DFT results

Task: estimate the r2SCAN result for RuRhGaGe2 (Pcca).
Answer: magnetic moment 0.00 μ_B/atom

Q: What does PBE give for ErRh2In (Fm-3m) (remark: 4f moments left out)?
A: The magnetic moment is 0.00 μ_B/atom.

Task: estimate the r2SCAN+rVV10 result for LiScZr2S6 (P-31m).
Answer: magnetic moment 0.00 μ_B/atom

Task: estimate the PBE result for Ni3P4 (C2/m).
Answer: magnetic moment 0.00 μ_B/atom

Q: What does r2SCAN+U give for Fe3(AsO4)2(OH)2 (P-1)?
A: The magnetic moment is 0.00 μ_B/atom.

Q: What does r2SCAN+rVV10 give for NiBi2 (P2_1/m)?
A: The magnetic moment is 0.00 μ_B/atom.

Task: estimate the r2SCAN result for MnFe2As3 (P6_3/mcm).
Answer: magnetic moment 0.00 μ_B/atom

Q: What does r2SCAN+U give for manganese(I) fluoride (Cmcm)?
A: The magnetic moment is 0.00 μ_B/atom.